Calculated properties

Mn on the Sc site in monoclinic Sc2V2O7 [C2/m, #12] (1 in 6) was studied in r²SCAN, where its lattice constant a equals 6.249 Å, its lattice constant b equals 8.903 Å, its lattice constant c equals 5.079 Å, its mean distance from the doped site to its 6 nearest neighbours equals 2.129 Å and its change in volume per atom equals -0.502 %.
Within r²SCAN, Mo on the vanadium site in hexagonal Ca2VIr3 [P63/mmc, #194] (1 in 6) is found to have a lattice constant a of 5.534 Å, a lattice constant c of 7.967 Å, a mean distance from the doped site to its 6 nearest neighbours of 2.600 Å and a change in volume per atom of 0.573 %.
Within SOGGA, the (010) monoclinic BaSI surface [C2/m, #12] (12.7 Å film) is found to have an ionization potential of 4.47 eV.
Neutral Nb on the Fe site in tetragonal Nb2FePtSn2 [I-42d, #122] (24-atom cell) was studied in r²SCAN, where its net spin moment of the cell equals 2.926 μB and its largest spin moment on one atom equals 1.300 μB.
tetragonal CoAl5 [I4/mcm, #140] was studied in GGA-PBEsol, where its density of states within about 0.4 eV of the Fermi level equals 0.340 states/eV per atom.
Within GAM, Ag on the Ni site in hexagonal Ni3In (16.7% Ag) is found to have a largest spin moment on one atom of 0.000 μB.
Within HSE, the (100) tetragonal FrAuI2Cl surface [I4/mmm, #139] (4.1 Å film) is found to have a calculated smallest direct gap of 1.617 eV.
Within HSE06+D3, orthorhombic BaPbO2 [Pmc21, #26] is found to have a calculated band gap of 2.43 eV.